Calculated properties

diamond-cubic Ge, vanadium at a substitutional site, at the measured lattice, charge -1, spin 1, about Td symmetry, nucleus: Ge with 4 Ge at 2.44 to 2.45 Å, 4.02 Å from the atom with the most spin, mean of 12 alike by r²SCAN on HSE06 geometries => net unpaired spin inside the atomic Voronoi polyhedron 0.002 electrons
α-quartz SiO2 in P3221, Sn on Si's site next to Zr on Si's site, charge +1, spin 1/2, about C1 symmetry, nucleus: Si with 4 O at 1.61 to 1.62 Å, 4.73 Å from the atom with the most spin by HSE06 => net unpaired spin inside the atomic Voronoi polyhedron 0.000 electrons
B1 MgO, V_Mg-Ti_Mg, charge +2, spin 1, about C2v symmetry, nucleus: Ti with 6 O at 1.88 to 2.10 Å, part of the defect, 4.58 Å from the atom with the most spin by r²SCAN on HSE06 geometries (remark: HSE06, which gave the structure, may spread the hole too far) => net unpaired spin inside the atomic Voronoi polyhedron -0.002 electrons
HfZrO4 in Pc, Ga on Hf's site next to W on Hf's site, polar orthorhombic phase, Hf and Zr in alternate (001) planes, charge -2, spin 3/2, about C1 symmetry, nucleus: Ga with 6 O at 1.93 to 2.19 Å, part of the defect, 3.52 Å from the atom with the most spin by DD-PBE0 on HSE06 geometries => net unpaired spin inside the atomic Voronoi polyhedron 0.006 electrons
monoclinic HfO2, Sn_Hf-F_O, charge 0, spin 1/2, on the O site with 3 Hf at a mean 2.08 Å, about C1 symmetry, nucleus: F with 2 Hf at 2.08 to 2.21 Å and 1 Sn at 2.34 Å, part of the defect, 2.34 Å from the atom with the most spin by r²SCAN on HSE06 geometries (remark: this charge is never the stable one) => net unpaired spin inside the atomic Voronoi polyhedron 0.055 electrons
zinc-blende GaP in F-43m, Sb on Ga's site, charge -1, spin 1/2, about C3v symmetry, nucleus: Ga with 4 P at 2.36 Å, 8.34 Å from the atom with the most spin, mean of 3 alike by DD-PBE0 on HSE06 geometries => net unpaired spin inside the atomic Voronoi polyhedron 0.006 electrons
beta-Si3N4, Ti_Si-Si_N, charge 0, spin 1/2, on the N site with 3 Si at a mean 1.73 Å, about Cs symmetry, nucleus: Si with 4 N at 1.72 to 1.73 Å, 3.53 Å from the atom with the most spin, mean of 2 alike by HSE06 => net unpaired spin inside the atomic Voronoi polyhedron 0.004 electrons, PAW-sphere s spin population of the atom 0.001 electrons, p-projected spin magnetization within the atom's PAW sphere 0.001 electrons
wurtzite GaN in P63mc, Mn on Ga's site next to P on N's site, charge +2, spin 1, about C3v symmetry, nucleus: Mn with 3 N at 1.80 Å and 1 P at 2.16 Å, part of the defect and with the most spin by HSE06 => net unpaired spin inside the atomic Voronoi polyhedron 2.360 electrons, PAW-sphere s spin population of the atom 0.020 electrons, p-projected spin magnetization within the atom's PAW sphere -0.008 electrons, integrated d spin density inside the atomic PAW sphere 2.309 electrons
β-Ga2O3, V_Ga-Hf_Ga, charge -1, spin 1/2, on the Ga site with 4 O at a mean 1.84 Å and the Ga site with 4 O at a mean 1.84 Å, about Cs symmetry, nucleus: Hf with 6 O at 2.04 to 2.08 Å, part of the defect, 3.74 Å from the atom with the most spin by DD-PBE0 on HSE06 geometries (remark: this charge is never the stable one) => net unpaired spin inside the atomic Voronoi polyhedron 0.000 electrons
bixbyite In2O3, N_O-N_O, charge +2, spin 1, about C2 symmetry, nucleus: In with 6 O at 2.12 to 2.23 Å, 4.83 Å from the atom with the most spin, mean of 2 alike by r²SCAN on HSE06 geometries => net unpaired spin inside the atomic Voronoi polyhedron 0.001 electrons
4H-SiC, Sc_Si-P_Si, 4H polytype, charge +1, spin 1/2, on the quasi-cubic site of Si and the quasi-cubic site of Si, about C1 symmetry, nucleus: P with 4 C at 1.75 to 1.83 Å, part of the defect, 5.14 Å from the atom with the most spin by HSE06 => net unpaired spin inside the atomic Voronoi polyhedron 0.000 electrons
monoclinic ZrO2 in P21/c, Ta_Zr-Sc_Zr, charge -1, spin 1/2, about C1 symmetry, nucleus: Zr with 7 O at 2.05 to 2.28 Å, 3.45 Å from the atom with the most spin by PBEsol on HSE06 geometries => net unpaired spin inside the atomic Voronoi polyhedron 0.021 electrons
diamond cubic Si in Fd-3m, Ge on Si's site next to interstitial Cu, charge 0, spin 1/2, about C2v symmetry, nucleus: Si with 3 Si at 2.35 to 2.38 Å, 1 Ge at 2.44 Å and 1 Cu at 2.45 Å, 2.45 Å from the atom with the most spin, mean of 2 alike by r²SCAN on HSE06 geometries (remark: probably depends on the cell's size) => net unpaired spin inside the atomic Voronoi polyhedron 0.016 electrons
alpha-Al2O3 in R-3c, Ir_Al center, charge +2, spin 1, about C1 symmetry, nucleus: Ir with 6 O at 1.87 to 1.98 Å, part of the defect and with the most spin by PBEsol on HSE06 geometries => net unpaired spin inside the atomic Voronoi polyhedron 1.045 electrons
rutile SnO2 in P42/mnm, Ir_Sn center, charge +1, spin 1, about D2h symmetry, nucleus: Ir with 6 O at 1.94 to 1.97 Å, part of the defect and with the most spin by HSE06 => net unpaired spin inside the atomic Voronoi polyhedron 1.223 electrons, PAW-sphere s spin population of the atom 0.067 electrons, p-projected spin magnetization within the atom's PAW sphere 0.007 electrons, integrated d spin density inside the atomic PAW sphere 1.239 electrons
wurtzite ZnO in P63mc, Mn_Zn center, charge 0, spin 5/2, about C3v symmetry, nucleus: Mn with 4 O at 2.03 to 2.04 Å, part of the defect and with the most spin by r²SCAN on HSE06 geometries => net unpaired spin inside the atomic Voronoi polyhedron 4.561 electrons